Calculated properties

crystal & symmetry & functional & one-dimensional rms displacement of K atoms at 298 K [Å] & one-dimensional rms displacement of Co atoms at 298 K [Å] & one-dimensional rms displacement of V atoms at 298 K [Å] & one-dimensional rms displacement of O atoms at 298 K [Å] & one-dimensional rms displacement of H atoms at 298 K [Å] \\
\hline
K2Co3V2O8(OH)2 & C2/m, #12 & r2SCAN+U & 0.122 & 0.084 & 0.077 & 0.098 & 0.149 \\